First-principles data

SrCaScAgTe$_{4}$ [P2/m]
functional: DFT-HSE06
remark: doubtful: the cell and its end members may not have kept one structure
mixing energy relative to Ca$_{2}$ScAgTe$_{4}$ and Sr$_{2}$ScAgTe$_{4}$ in the P2/m structure: -16.05 meV per atom